First-principles data

At the DFT (PBE) level, cubic Pb4Te3Se (Pm-3m) (remark: doubtful: the cell and its end members may not have kept one structure) shows an energy of mixing ΔE_mix (reference states: PbTe and PbSe, both in space group Fm-3m) of 21.86 meV atom⁻¹.